We ran binary-encounter-Bethe (BEB) theory on G0W0 levels//ωB97X-D3(BJ) on gaseous PPhCl2 (name: dichloro(phenyl)phosphine) (remark: this method missed its lab check) and found that its peak total electron-impact ionization cross section is 24.0 Å².